Crystal, Symmetry, System, Theory, Remark, p-projected spin magnetization within the atom's PAW sphere [electrons]
quartz (SiO2), P3221, "Al_Si–Cu_i center, charge -1, spin 1/2, about C2 symmetry, nucleus: O with 2 Si at 1.61 to 1.62 Å, 3.36 Å from the atom with the most spin, mean of 2 alike", HSE06 hybrid DFT, this charge is never the stable one, 0.002